Calculations on Rb2Ge2Se5 (space group C2/c) with r2SCAN+SOC yield a spin splitting ΔEVB of 0.00 meV, a coefficient α of the SOC-induced valence-band spin splitting of 0.00 eV Å, a conduction band spin-splitting energy of 0.00 meV and a spin-splitting coefficient α for conduction electrons of 0.00 eV Å.
With r2SCAN+SOC, we obtain for RbKTe2 (space group P-62m) a spin splitting ΔEVB of 0.00 meV and a conduction band spin-splitting energy of 0.00 meV.
With r²SCAN, we obtain for MgPdAl (space group Imma) a second-order elastic constant C11 of 194 GPa, a second-order elastic constant C12 of 36.5 GPa, a second-order elastic constant C13 of 79.4 GPa, a second-order elastic constant C22 of 232 GPa, a second-order elastic constant C23 of 69.2 GPa and a second-order elastic constant C33 of 187 GPa.
With HSE, we obtain for KNaCuF6 (space group P312) a calculated smallest direct gap of 2.10 eV.